clean MgO(100), etch step PF3(g) → F (on 2 Mg) + PF2 (on 2 Mg and 1 O) (PF3 breaking its P-F bond), lateral cell size: 1.41 nm² / r2SCAN+rVV10 (remark: the saddle covers only a later part of the step; the saddle may be that of another motion) / change in the cell's outward dipole (at the transition state, from the surface before the step) -0.48 e Å